Simulation summary

Calculations on the reaction O-[C4H12NSi]* + Ru(EtCp)2 → O-Ru(EtCp)* + [C4H12NSi]EtCp (Ru(EtCp)2 = bis(ethylcyclopentadienyl)ruthenium) at a full inhibitor layer of bis(dimethylamino)dimethylsilane (bound by SiMe2(NMe2)2 + H* → SiC4H12N* + C2H7N; 2.1 per nm²), less one molecule per cell, on amorphous SiO<sub>2</sub> film surface with an areal OH density of 4.1/nm² (1.45 nm² supercell) with optB88-vdW//r²SCAN+rVV10 (remark: not checked against measurements; a higher saddle may lie on the way; an unconfirmed saddle; one patch of a glass that a learned potential made; the reference layer relaxed to a lower form; the slab has a lower form) yield an E<sub>TS</sub> relative to the separated reactants of 2.58 eV and an activation energy from the adsorbed state of 3.87 eV. Calculations on the reaction Si-N + H2 → Si-H + H-N of one molecule with one Si-N bond in non-crystalline Si<sub>3</sub>N<sub>4</sub> (averaged over 3 representative bonds) with rev-vdW-DF2 on r²SCAN+rVV10 geometries (remark: barely checked against measurements; a learned potential made the glass; probably about 0.2 eV too low, to judge by coupled cluster on molecules; many such bonds gave no path; at some sites the attacked bond doesn't fully break) yield an energy of the activated complex relative to the free gas and the bare glass of 2.33 eV and a barrier to reaction from the molecule's energetically most favourable state beside the bond of 1.35 eV.